Calculated properties

Calculations on a neutral missing Hf atom in Nb2ZrHfN4 (space group P-6m2, no. 187) (32-atom cell) with r²SCAN yield an average outward breathing displacement of the defect's nearest neighbours of 0.067 Å and a largest host-atom relaxation distance of 0.072 Å.
Calculations on a neutral missing Ag atom (14-fold site) in Al2Ag6La (space group P4/mmm, no. 123) (36-atom cell) with r²SCAN yield an average outward breathing displacement of the defect's nearest neighbours of -0.037 Å and a largest host-atom relaxation distance of 0.090 Å.
Calculations on a neutral missing Au atom in AuRbCsP (space group Amm2, no. 38) (32-atom cell) with r²SCAN yield an average outward breathing displacement of the defect's nearest neighbours of 0.164 Å and a largest host-atom relaxation distance of 0.219 Å.
With r²SCAN, we obtain for a neutral Ga-on-B antisite defect in Ga4BAs5 (space group R3m, no. 160) (70-atom cell) an average outward breathing displacement of the defect's nearest neighbours of 0.252 Å and a largest host-atom relaxation distance of 0.255 Å.
Calculations on a neutral missing S atom (site 2 of 8) in Sn3Ti2S8Se2 (space group P3m1, no. 156) (45-atom cell) with r²SCAN+D3(BJ) yield an average outward breathing displacement of the defect's nearest neighbours of 0.023 Å and a largest host-atom relaxation distance of 0.680 Å.
Calculations on a neutral Ti-on-Rh antisite defect in Co2RhTi (space group P4/mmm, no. 123) (32-atom cell) with r²SCAN yield an average outward breathing displacement of the defect's nearest neighbours of 0.018 Å and a largest host-atom relaxation distance of 0.115 Å.
With r²SCAN, we obtain for a neutral missing Au atom in Au2Pd7 (space group P-31m, no. 162) (27-atom cell) an average outward breathing displacement of the defect's nearest neighbours of -0.049 Å and a largest host-atom relaxation distance of 0.103 Å.
Calculations on a neutral missing Zn atom (site 3 of 3) in AlZn5Y6 (space group Cmmm, no. 65) (36-atom cell) with r²SCAN yield an average outward breathing displacement of the defect's nearest neighbours of 0.006 Å and a largest host-atom relaxation distance of 0.058 Å.
With r²SCAN, we obtain for a neutral Pt-on-Ir antisite defect in Pt3IrZr2Si4 (space group P-4m2, no. 115) (40-atom cell) an average outward breathing displacement of the defect's nearest neighbours of 0.019 Å and a largest host-atom relaxation distance of 0.038 Å.
With r²SCAN+rVV10, we obtain for a neutral missing Te atom (site 2 of 8) in VMo2WTe8 (space group P3m1, no. 156) (36-atom cell) an average outward breathing displacement of the defect's nearest neighbours of 0.475 Å and a largest host-atom relaxation distance of 1.733 Å.
With r²SCAN, we obtain for a neutral missing Cs atom in ordered Cs0.5Rb0.5S (space group Imm2, no. 44) (32-atom cell) an average outward breathing displacement of the defect's nearest neighbours of 0.119 Å and a largest host-atom relaxation distance of 0.273 Å.
Calculations on a neutral Te vacancy (next to 3 Cu and 1 Mn) in SrCuMnTe3 (space group P21/m) (24-atom cell) with PBEsol yield an average outward breathing displacement of the defect's nearest neighbours of 0.005 Å and a largest host-atom relaxation distance of 0.165 Å.
Calculations on a neutral missing Mo atom (14-fold site) in FeMo4Ta5 (space group P4/mmm, no. 123) (40-atom cell) with r²SCAN (remark: doubtful: the result may have an error that comes from the set-up or the analysis) yield an average outward breathing displacement of the defect's nearest neighbours of -0.023 Å.
With r²SCAN, we obtain for a neutral Nb vacancy (4-fold site) in ZnTiNb2O8 (space group P2) (24-atom cell) an average outward breathing displacement of the defect's nearest neighbours of 0.107 Å and a largest host-atom relaxation distance of 0.204 Å.
With r²SCAN, we obtain for a neutral missing As atom in Sn3Y10As3 (space group P-62m, no. 189) (32-atom cell) an average outward breathing displacement of the defect's nearest neighbours of 0.036 Å and a largest host-atom relaxation distance of 0.146 Å.
Calculations on a neutral S-on-Se antisite defect in TlLiSSe (space group I212121, no. 24) (32-atom cell) with HSE06 yield an average outward breathing displacement of the defect's nearest neighbours of -0.090 Å and a largest host-atom relaxation distance of 0.150 Å.
Calculations on a neutral Ni-on-Si antisite (8-fold site) in Co4NiSi5 (space group P4/m) (30-atom cell) with r²SCAN yield an average outward breathing displacement of the defect's nearest neighbours of 0.173 Å and a largest host-atom relaxation distance of 0.239 Å.
Calculations on a neutral missing Nb atom in Mo13Nb3 (space group Pm-3m, no. 221) (32-atom cell) with r²SCAN yield an average outward breathing displacement of the defect's nearest neighbours of -0.041 Å and a largest host-atom relaxation distance of 0.041 Å.
Calculations on a neutral Al vacancy (site 2 of 3) in Ti2Cu3Al3 (space group Pmmm) (32-atom cell) with r²SCAN yield an average outward breathing displacement of the defect's nearest neighbours of -0.012 Å and a largest host-atom relaxation distance of 0.197 Å.
With r²SCAN, we obtain for a neutral Sn-on-Au antisite defect in SnAuZr6 (space group Pm-3, no. 200) (32-atom cell) an average outward breathing displacement of the defect's nearest neighbours of 0.045 Å and a largest host-atom relaxation distance of 0.045 Å.
Calculations on a neutral B-on-Al antisite (site 1 of 2) in GaAl2B3N6 (space group Pm) (24-atom cell) with HSE06 yield an average outward breathing displacement of the defect's nearest neighbours of -0.140 Å and a largest host-atom relaxation distance of 0.221 Å.
Calculations on a neutral missing Co atom (12-fold site) in Co7P4 (space group P-6m2, no. 187) (33-atom cell) with PBEsol yield an average outward breathing displacement of the defect's nearest neighbours of 0.035 Å and a largest host-atom relaxation distance of 0.267 Å.
With PBEsol, we obtain for a neutral Co-on-Ga antisite defect in GaCo3Sc4 (space group P4/mmm, no. 123) (32-atom cell) an average outward breathing displacement of the defect's nearest neighbours of -0.038 Å and a largest host-atom relaxation distance of 0.070 Å.
With r²SCAN, we obtain for a neutral Sr-on-Ti antisite defect in Ti3ScSr4O12 (space group Im-3m, no. 229) (40-atom cell) an average outward breathing displacement of the defect's nearest neighbours of 0.177 Å and a largest host-atom relaxation distance of 0.183 Å.
With r²SCAN, we obtain for a neutral Rh-on-In antisite in Ir3RhIn4 (space group I4/mmm) (32-atom cell) an average outward breathing displacement of the defect's nearest neighbours of -0.023 Å and a largest host-atom relaxation distance of 0.101 Å.
With HSE06, we obtain for a neutral missing Te atom (site 1 of 2) in Hg2Cd2SeTe3 (space group Pmm2, no. 25) (32-atom cell) an average outward breathing displacement of the defect's nearest neighbours of -0.092 Å and a largest host-atom relaxation distance of 0.906 Å.
Calculations on a neutral Li-on-Au antisite in Li2AuGe (space group F-43m) (32-atom cell) with r²SCAN yield an average outward breathing displacement of the defect's nearest neighbours of -0.008 Å and a largest host-atom relaxation distance of 0.042 Å.
With HSE06, we obtain for a neutral missing F atom (site 5 of 6) in K2AsHF6 (space group P1, no. 1) (30-atom cell) an average outward breathing displacement of the defect's nearest neighbours of -0.249 Å and a largest host-atom relaxation distance of 0.255 Å.
Calculations on a neutral missing Sn atom (next to 4 Ge) in Sn3Ge8Si (space group Pmm2, no. 25) (24-atom cell) with r²SCAN yield an average outward breathing displacement of the defect's nearest neighbours of -0.214 Å and a largest host-atom relaxation distance of 0.351 Å.
Calculations on a neutral O vacancy (next to 2 Fe) in TaFe2Pb3O9 (space group P-3m1) (30-atom cell) with r²SCAN yield an average outward breathing displacement of the defect's nearest neighbours of 0.165 Å and a largest host-atom relaxation distance of 0.330 Å.
Calculations on a neutral Hg-on-Zn antisite defect in Zn2HgCdS4 (space group P-42m, no. 111) (32-atom cell) with r²SCAN yield an average outward breathing displacement of the defect's nearest neighbours of 0.196 Å and a largest host-atom relaxation distance of 0.196 Å.
With r²SCAN, we obtain for a neutral missing Ni atom (14-fold site) in Ni8Co4Y (space group C2/m, no. 12) (26-atom cell) an average outward breathing displacement of the defect's nearest neighbours of -0.010 Å and a largest host-atom relaxation distance of 0.172 Å.